First-principles data

anatase-type TiO2 with Ti-site co-doping by 1 Be and 1 W per 16 formula units, fully optimized lattice, most stable atomic arrangement found | LDA (remark: the same calculation in r2SCAN+rVV10 missed its lab check; the rutile cell is partly reconstructed; the rutile cell can't hold a distortion that may lower it; these methods wrongly put other TiO2 phases below rutile) | E − E_rutile: 6.0 meV per formula unit
α-PbO2-type TiO2 with 1 Sb for Ti and 1 N for O in 16 formula units, lowest arrangement found, stress-free | LDA (remark: the same calculation in r2SCAN+rVV10 missed its lab check; these methods wrongly put other TiO2 phases below rutile; the α-PbO2-type cell's phonons weren't tested) | E − E_rutile: -29.9 meV per formula unit
anatase TiO2 with 1 Nd for Ti and 1 interstitial H in 16 formula units, lowest arrangement found, stress-free | HSE06 on r2SCAN+rVV10 geometries (remark: the same calculation in r2SCAN+rVV10 missed its lab check; the rutile cell is partly reconstructed; the rutile cell can't hold a distortion that may lower it; the frozen 4f shell biases this method; these methods wrongly put other TiO2 phases below rutile) | E − E_rutile: -89.7 meV per formula unit
α-PbO2-type TiO2 with 4 V for Ti and 1 Ti vacancy in 16 formula units, fully optimized lattice, most stable atomic arrangement found | PBEsol (remark: the same calculation in r2SCAN+rVV10 missed its lab check; these methods wrongly put other TiO2 phases below rutile; the α-PbO2-type cell's phonons weren't tested) | E − E_rutile: -19.6 meV per formula unit